Calculated properties

[r2SCAN+rVV10] 2H-MoS2 (P63/mmc) with Re on 3.12% of the Mo sites (5.8×10²⁰ cm⁻³), bulk layered crystal, periodic array of neutral dopants, at the undoped r2SCAN+rVV10 lattice, site symmetry -6m2 (remark: not checked against measurements): mean nearest-neighbour distance of rhenium = 2.385 Å, deviation of the rhenium position from the ideal site = 0.00 Å, average first-shell distance around the replaced atom in the undoped lattice = 2.405 Å